* amorphous SiO$_2$ with 4.1 OH/nm², reaction O-H* + WCl5 → O-WCl4* + HCl at a full inhibitor layer of (dimethylamino)trimethylsilane (bound by SiMe3(NMe2) + H* → SiC3H9* + C2H7N; 2.8 per nm²), less one molecule per cell,, 1.45 nm² supercell: optB88-vdW//r²SCAN+rVV10 (remark: not checked against measurements; from a constrained structure, not a true saddle; one patch of a glass that a learned potential made; the slab has a lower form) apparent barrier (transition state vs. separated reactants) -0.19 eV, activation barrier from the adsorbed state 0.75 eV, E$_{TS}$(inhibited) − E$_{TS}$(uninhibited), each at its best site 0.35 eV
* clean (110) surface of tungsten, reaction Ru(PhEt)(Et-chd) → Ru(PhEt)* + Et-chd* (Ru(PhEt)(Et-chd) = (1-ethyl-1,4-cyclohexadiene)(ethylbenzene)ruthenium), 1.13 nm² supercell: rev-vdW-DF2//r²SCAN+rVV10 (remark: r2SCAN+rVV10 missed its lab check on barriers; from a constrained structure, not a true saddle) apparent barrier (transition state vs. separated reactants) -4.08 eV
* amorphous Al$_2$O$_3$ with 7.2 OH/nm², reaction Mo(CO)6 → Mo(CO)5* + CO at a full inhibitor layer of 1-octanethiol (bound by OctSH + OH* → C8H17S* + H2O; 4.5 per nm²), less one molecule per cell,, 1.11 nm² supercell: optB88-vdW//r²SCAN+rVV10 (remark: not checked against measurements; from a constrained structure, not a true saddle; one patch of a glass that a learned potential made; the slab has a lower form) apparent barrier (transition state vs. separated reactants) 3.61 eV, activation barrier from the adsorbed state 4.22 eV
* amorphous Si3N4 with 4.3 NH2 and 4.3 NH per nm², reaction N-H* + Mo(NtBu)2(NMe2)2 → N-Mo(NtBu)2(NMe2)* + HNMe2 (Mo(NtBu)2(NMe2)2 = bis(tert-butylimido)bis(dimethylamido)molybdenum) at a full inhibitor layer of acetylacetone (enol) (bound by Hacac + NH2* → C5H7O2* + NH3; 3.4 per nm²), 1.16 nm² cell: rev-vdW-DF2//r²SCAN+rVV10 (remark: not checked against measurements; from a constrained structure, not a true saddle; its edge-sharing tetrahedra may be unusually reactive; one patch of a glass that a learned potential made; the slab has a lower form) apparent barrier (transition state vs. separated reactants) 6.81 eV, E$_{TS}$(inhibited) − E$_{TS}$(uninhibited), each at its best site 7.04 eV
* bare Ru(0001), reaction RuO4 → RuO3* + O* at a full inhibitor layer of 1,2,4-triazole (bound by triazole → C2H3N3*; 3.8 per nm²), less one molecule per cell,, 1.57 nm² cell: r²SCAN+rVV10 (remark: not checked against measurements; from a constrained structure, not a true saddle) apparent barrier (transition state vs. separated reactants) -5.10 eV, E$_{TS}$(inhibited) − E$_{TS}$(uninhibited), each at its best site 0.16 eV
* amorphous HfO$_2$ with 6.7 OH/nm², reaction O-H* + HfCl4 → O-HfCl3* + HCl at a full inhibitor layer of 3-hexyne (bound by hexyne + H* → C6H11*; 2.5 per nm²), less one molecule per cell,, 1.19 nm² supercell: r²SCAN+rVV10 (remark: not checked against measurements; one patch of a glass that a learned potential made) apparent barrier (transition state vs. separated reactants) -1.30 eV, activation barrier from the adsorbed state 0.53 eV, E$_{TS}$(inhibited) − E$_{TS}$(uninhibited), each at its best site 0.35 eV, reaction energy to the adsorbed products, relative to the separated reactants -1.80 eV, overall energy change of reaction from isolated reactants to isolated products -1.29 eV